DFT results

- diamond(111), with one H on each top C atom, recoil ejection of C from the surface, kick along the outward normal to the C atom, which has 4 C-C bonds to the surface and lies 1.59 Å below the highest atom, 0.88 nm² cell at 0 K, one trajectory after a recoil of 25.55 eV: r²SCAN molecular dynamics rise of the C (at 39.54 fs) 3.52 Å, rise of the C (at 51.78 fs) 4.04 Å, rise of the C (at 63.2 fs) 4.51 Å